First-principles data

| Formula | Space group | Method | Remark | Result |
|---|---|---|---|---|
| HfPbBa2O6 | Fm-3m, #225 | MACE-MPA-0 (machine-learned potential) | - | arithmetic mean of the Voigt and Reuss shear moduli 72.73 GPa; VRH Young's modulus 185.2 GPa; stiffness matrix element C11 242.0 GPa; stiffness matrix element C12 83.53 GPa; stiffness matrix element C44 68.69 GPa; Hill-averaged Poisson ratio 0.274 |
| BiSbSe2Te | R3m, #160 | PET-OMAD-S+D3(BJ) (machine-learned potential) | - | arithmetic mean of the Voigt and Reuss shear moduli 23.39 GPa; VRH Young's modulus 60.31 GPa; stiffness matrix element C11 81.48 GPa; stiffness matrix element C12 27.04 GPa; stiffness matrix element C13 37.46 GPa; stiffness matrix element C33 63.44 GPa |
| MgMnSSe | Pmm2 | PET-OMat-S (machine-learned potential) | not the ground state | arithmetic mean of the Voigt and Reuss shear moduli 15.98 GPa; VRH Young's modulus 43.40 GPa |
| BiAgBa | P6_3/mmc, #194 | GGA-PBEsol | - | arithmetic mean of the Voigt and Reuss shear moduli 24.80 GPa; VRH Young's modulus 61.55 GPa; stiffness matrix element C11 94.10 GPa; stiffness matrix element C12 35.81 GPa; stiffness matrix element C13 20.96 GPa; stiffness matrix element C33 44.05 GPa |